Within r2SCAN, AgNpO$_{4}$ [P2$_{1}$/c, #14] is found to have a volume of 14.9 A^3/atom.
HfCu$_{2}$Zn$_{10}$ [Fmmm, #69] was studied in r2SCAN, where its calculated E$_{gap}$ equals 0.00 eV.
ZnNiOS [P6$_{3}$mc, #186] was studied in r2SCAN, where its calculated direct band gap equals 1.73 eV.
Hf$_{5}$ZrRu$_{6}$ [Cmmm, #65] was studied in r2SCAN, where its calculated SOC-corrected band gap equals 0.00 eV.
C6H6BrN5 [P21] was studied in r²SCAN + SOC, where its r2SCAN band gap with spin-orbit coupling equals 2.39 eV.
Within r2SCAN, RhZn2 [I41/amd] is found to have a resistivity–mean free path product along the worst axis of 29.1 ×10⁻¹⁶ Ω m².
Within r²SCAN+rVV10 shifted to the HSE06 gap, AgCdBr$_{3}$ [P2$_{1}$/m, #11] is found to have a refractive index in the long-wavelength limit of 2.07, an ε$_{∞}$ of 4.30, a 589 nm refractive index of 2.15, a Δn(λ → ∞) of 0.033, a birefringence at a wavelength of 589 nm of 0.041 and an Abbe value of 19.
Within r2SCAN, La$_{2}$Au$_{4}$InSn$_{3}$ [P$\bar{4}$m2, #115] is found to have a resistivity–mean free path product along the worst axis of 30.6 ×10⁻¹⁶ Ω m².